* AlAu₆Pd in I4/mmm, No. 139, on the lattice of MgPdAu6: GGA-PBEsol (remark: without LO-TO splitting) maximum zone-center phonon frequency (no LO-TO splitting) 210 cm^-1
* MgS₂Te₂Zn₃ in C2, No. 5, -0.8% uniaxial strain along [100]: HSE (remark: without LO-TO splitting) maximum zone-center phonon frequency (no LO-TO splitting) 345 cm^-1
* cadmoselite (cadmium selenide): GGA-PBEsol (remark: without LO-TO splitting) maximum zone-center phonon frequency (no LO-TO splitting) 184 cm^-1
* barium telluride in Pm3̄m, No. 221, at 1.5 GPa: GGA-PBEsol (remark: without LO-TO splitting) maximum zone-center phonon frequency (no LO-TO splitting) 82 cm^-1
* Al₂Bi₃GaH₃Rb₃ in R3, No. 146, +3% uniaxial strain along [1-100]: HSE (remark: without LO-TO splitting) maximum zone-center phonon frequency (no LO-TO splitting) 1605 cm^-1
* AgAs₂Ba₂Cu in P6̄m2, No. 187: GGA-PBEsol (remark: without LO-TO splitting) maximum zone-center phonon frequency (no LO-TO splitting) 194 cm^-1
* GaGeIr in F4̄3m, No. 216: HISS (remark: without LO-TO splitting) maximum zone-center phonon frequency (no LO-TO splitting) 180 cm^-1
* Pd5GaSe in P4/mmm: PET-MAD-S 1.6 (machine-learned potential) (remark: without LO-TO splitting) maximum zone-center phonon frequency (no LO-TO splitting) 221 cm^-1